Calculated properties

[B3LYP-D4/C-PCM with no outer waters] [MoOF3(HF)(H2O)] dissolved in water, distorted octahedral, S = 1/2: F-H bond length of the most positive H = 0.940 Å, zero-point energy = 117.5 kJ/mol, coordination number of Mo = 6